Simulation summary

PBEsol+U+V predicts that ilmenite-type MnSnO3 (R-3) (element: Mn) has an average Hubbard interaction ⟨U⟩ by the linear-response (LR) method of 6.55 eV, a mean extended Hubbard parameter V for metal–ligand pairs (linear response) of 0.79 eV and a fraction of d character at the top of the valence band in PBEsol+U+V of 23 %.

PBEsol+U+V predicts that Ca7Fe8LiO48Te8 (P1) (element: Fe) has an average Hubbard interaction ⟨U⟩ by the linear-response (LR) method of 7.16 eV, a mean extended Hubbard parameter V for metal–ligand pairs (linear response) of 1.14 eV and a fraction of d character at the top of the valence band in PBEsol+U+V of 10 %.

PBEsol+U+V gives GeMn2O6 (P4_2/mnm) (element: Mn) an average Hubbard interaction ⟨U⟩ by the linear-response (LR) method of 7.68 eV, a mean extended Hubbard parameter V for metal–ligand pairs (linear response) of 1.31 eV and a fraction of d character at the top of the valence band in PBEsol+U+V of 0.00 %.

PBEsol+U+V gives CaFeHfSb2(PO4)6 (R3) (element: Fe) an average Hubbard interaction ⟨U⟩ by the linear-response (LR) method of 8.19 eV, a mean extended Hubbard parameter V for metal–ligand pairs (linear response) of 1.33 eV and a fraction of d character at the top of the valence band in PBEsol+U+V of 29 %.